Simulation summary

formula & system & functional & WBI of the Ni-Cl bond & minimum Ni–water Wiberg bond order & highest WBI among the Ni–H2O bonds \\
\hline
aqueous [NiCl(H2O)5]⁺ & octahedral, triplet & ωB97M-V/SMD//B3LYP-D4 with no outer waters & 0.28 & 0.14 & 0.16 \\